A C atom (bonded to 2 C and F) of intact adsorbed hexafluorobutadiene on pristine (001) facet of C54-type TiSi2 (0.64 nm⁻² coverage) was studied in r2SCAN on r2SCAN+rVV10 geometries (remark: the thin slab distorts; the surface is metastable, as it has a lower form; at best metastable, as a reacted form is lower), where its C Bader charge (ground state) equals 0.85 e, its final-state Bader charge of C, including the core-hole charge equals -0.54 e and its change in adsorbate Bader electron population from the ground state to the core-hole state (overestimates electron transfer) equals 0.87.
Within PBE0-D3(BJ)//ωB97X-D3(BJ), gaseous AlCl2(OiPr) (name: dichloro(isopropoxo)aluminium) (remark: not checked against measurements) is found to have a vertical ionization energy of 10.33 eV, an AIE of 9.63 eV, an adiabatic electron affinity of 1.03 eV and a vertical detachment energy of the anion of 2.42 eV.
the CH2CC/Mo(110) adsorption system was studied in rev-vdW-DF2, where its net charge of the adsorbed species by Bader analysis equals -1.36 e, its change in work function due to adsorption of one adsorbate per 1.12 nm² equals -0.08 eV and its upper end of the adsorbate's harmonic vibrational spectrum equals 3070 cm^-1.
The band of the Si-O stretch of OH bonded to Si (mixed with the bend of OH bonded to Si; motion of the slab's own bonds; one mode per cell) at the reacting site before the step O-H* + O-Hf(NEtMe)3* → (O)2Hf(NEtMe)2* + HNEtMe (earlier: Hf(NEtMe)4 binds at O-H and loses NEtMe as HNEtMe) on a-SiO2 surface at a coverage of 4.1 OH/nm² (slab model with a cell area of 1.5 nm²) was studied in PBEsol (remark: one small patch, and a learned potential made the glass), where its average length of the stretching bonds equals 1.604 Å.